With HSE06 hybrid DFT, we obtain for an O vacancy holding one H (charge 0; as H on metal; the missing O was bonded to 2 Ga and 1 Zn; nearest metals Ga at 1.8 Å, Zn at 2.0 Å, Ga at 2.4 Å, Ga at 2.6 Å and Zn at 3.2 Å) in amorphous Ga-Zn oxide (Ga:Zn = 2:1) (remark: not checked against measurements; a learned potential made the glass; it may ionize in a larger cell) an E(q) − [E(q+1) + E(q−1)]/2 (positive means charge state q is never stable) of 0.38 eV.
With HSE06 hybrid DFT, we obtain for an O vacancy with one H 3.3 Å away (charge 0; as H on metal; the missing O was bonded to 2 In, 1 Ga and 1 Zn; the metals nearest to the vacant site are In at 1.9 Å, In at 2.0 Å, In at 2.6 Å, In at 2.8 Å and Ga at 3.4 Å) in amorphous In-Ga-Zn-O (In:Ga:Zn = 2:3:1) (remark: not checked against measurements; a learned potential made the glass) an E(q) − [E(q+1) + E(q−1)]/2 (positive means charge state q is never stable) of 1.47 eV.
Calculations on an O vacancy holding one H (charge 0; as H on metal; the missing O was bonded to 2 In and 1 Ga; nearest metals In at 2.0 Å, Ga at 2.2 Å, Ga at 2.9 Å, In at 3.3 Å and In at 3.6 Å) in amorphous In-Ga oxide (In:Ga = 3:1) with HSE06 hybrid DFT (remark: not checked against measurements; a learned potential made the glass; it may ionize in a larger cell) yield an E(q) − [E(q+1) + E(q−1)]/2 (positive means charge state q is never stable) of 0.85 eV.
Calculations on an O vacancy with one H 2.9 Å away (charge 0; as H on metal; the missing O was bonded to 3 In and 1 Zn; the metals nearest to the vacant site are In at 2.1 Å, In at 2.2 Å, Zn at 2.3 Å, In at 2.3 Å and In at 3.6 Å) in amorphous In-Ga-Zn oxide (In:Ga:Zn = 4:1:1) with HSE06 hybrid DFT (remark: not checked against measurements; a learned potential made the glass; it may ionize in a larger cell) yield an E(q) − [E(q+1) + E(q−1)]/2 (positive means charge state q is never stable) of 0.41 eV.
Calculations on an O vacancy holding one H (charge 0; as H on metal; the missing O was bonded to 3 Ga; nearest metals Ga at 2.1 Å, Ga at 2.3 Å, Ga at 2.5 Å, Ga at 3.2 Å and In at 3.4 Å) in amorphous In-Ga mixed oxide with a molar In-to-Ga ratio of 1:5 with HSE06 hybrid DFT (remark: not checked against measurements; a learned potential made the glass) yield an E(q) − [E(q+1) + E(q−1)]/2 (positive means charge state q is never stable) of 1.41 eV.
With HSE06 hybrid DFT, we obtain for interstitial H (charge 0; as H on metal; nearest metals Zn at 1.8 Å, Zn at 1.8 Å, Zn at 2.9 Å, Zn at 3.1 Å and In at 3.6 Å) in amorphous In-Zn mixed oxide with a molar In-to-Zn ratio of 1:1 (remark: not checked against measurements; a learned potential made the glass) a negative-U indicator E(q) − [E(q+1) + E(q−1)]/2, positive if this form is never stable, counting only the hydride at -1 of 2.07 eV.
Calculations on an O vacancy with one H 3.6 Å away (charge 0; as H on metal; the missing O was bonded to 4 In; the metals nearest to the vacant site are In at 2.0 Å, In at 2.2 Å, In at 2.4 Å, In at 2.5 Å and In at 3.5 Å) in amorphous In-Zn mixed oxide with a molar In-to-Zn ratio of 5:1 with HSE06 hybrid DFT (remark: not checked against measurements; a learned potential made the glass; it may ionize in a larger cell) yield an E(q) − [E(q+1) + E(q−1)]/2 (positive means charge state q is never stable) of 1.45 eV.
Calculations on an O vacancy holding one H (charge 0; as H on metal; the missing O was bonded to 1 Ga and 3 Zn; nearest metals Ga at 1.8 Å, Zn at 2.0 Å, Zn at 2.0 Å, Zn at 2.6 Å and In at 3.3 Å) in amorphous In-Ga-Zn oxide (In:Ga:Zn = 1:3:6) with HSE06 hybrid DFT (remark: not checked against measurements; a learned potential made the glass) yield an E(q) − [E(q+1) + E(q−1)]/2 (positive means charge state q is never stable) of 1.03 eV.